First-principles data

crystal  symmetry  case  functional  surface energy [J/m²]
monoclinic Pd7Mo  C2/m, No. 12  (10-1)-oriented surface  r2SCAN  1.9
HfMoZn4  F-43m  (210) surface  r2SCAN  2.1
Si2BP  I-42d  (112) surface  r2SCAN  1.7
hexagonal Ru2ZrBa3O9  P6_3/mmc, No. 194  (10-10)-oriented surface  r2SCAN  1.2
cubic MgY2Te4  Fd-3m, No. 227  (111)-oriented surface  r2SCAN  0.5
orthorhombic Cd2MgTe3  Imm2, No. 44  (100)-oriented surface  r2SCAN+rVV10  0.4
double perovskite UMgSr2O6  -  (11-3)-oriented surface  r2SCAN  1.1
Ni3Ta2Si Laves phase  -  (11-22)-oriented surface  r2SCAN  2.7
Fe2Ir  Cmcm  (001) surface  r2SCAN  2.5
monoclinic Hg2SiF5  Cm, No. 8  (111)-oriented surface  r2SCAN+rVV10  0.3
rhombohedral Lu4Ba3O9  R32, No. 155  (01-12)-oriented surface  r2SCAN  0.9
LiPd6In8  R-3  (02-21) surface  r2SCAN  1.0